{"compound": "α-quartz SiO2", "space_group": "P3221", "system": "vacancy of Si, net spin 1 μB at charge -1 and 0 μB at charge -2, in a metastable form at charge -1", "method": "r²SCAN", "remark": "one charge is never the lowest (negative U); from an extrapolated curve; such barriers missed their lab check, and real ones can be far lower", "classical barrier for hole capture at charge state -2 (configuration-coordinate diagram) [eV]": 1.55}
{"compound": "amorphous phase of In-Ga-Zn-O with 1:1:4 cation stoichiometry", "system": "Zn atom (bonded to 4 O; 3.73 Å from the defect) at an O vacancy (charge +2; the missing O was bonded to 1 Ga and 3 Zn; nearest metals Zn at 1.8 Å, Zn at 2.3 Å, Zn at 2.3 Å, Ga at 2.3 Å and Ga at 3.2 Å)", "method": "r²SCAN", "remark": "not checked against measurements; a learned potential made the glass; includes a lasting rearrangement of the glass; without the cell's charged background, about 0.2 eV higher per unit of positive charge; with the core hole its sign may differ", "Zn 1s BE shift (initial state only) vs. mean Zn BE of the defect-free film [eV]": 0.36, "ΔE_B(Zn 1s, initial state) with respect to the same site in the defect-free cell [eV]": 0.06}
{"compound": "beta-Si3N4", "space_group": "P63/m", "system": "N on Si's site, net spin 1 μB at charge -4 and 0 μB at charge -5", "method": "r²SCAN", "remark": "one charge is never the lowest (negative U); the same atoms are lower as another defect; an unsure charge correction; such barriers missed their lab check, and real ones can be far lower", "classical barrier to electron trapping by the defect in charge state -4, from configuration-coordinate curves [eV]": 0.06, "electron capture barrier from Marcus theory (initial charge state -4) [eV]": 0.05}
{"compound": "hexagonal molybdenum ditelluride", "system": "Y-on-Mo substitution", "method": "r2SCAN+rVV10 with HSE06 band edges", "remark": "the carriers may be the host's own; this method missed its lab check on levels", "zero-phonon line for electron capture in charge state 0 [eV]": 0.72, "structural relaxation energy after a defect of charge 0 captures an electron [eV]": 0.06, "full width at half maximum of the emission band at room temperature for electron capture at charge 0 [eV]": 0.13}